First-principles data

Task: estimate the rev-vdW-DF2//r²SCAN+rVV10 result for the reaction Ru(dmbd)(CO)3 → Ru(dmbd)(CO)2* + CO* (Ru(dmbd)(CO)3 = tricarbonyl(2,3-dimethylbutadiene)ruthenium) at a full inhibitor layer of aniline (bound by aniline → C6H6N* + ½ H2; 1.9 per nm²) on pristine Ru(0001) (simulation cell cross-section 1.57 nm²) (remark: not checked against measurements).
Answer: reaction energy (from the separated reactants to the adsorbed products) -3.71 eV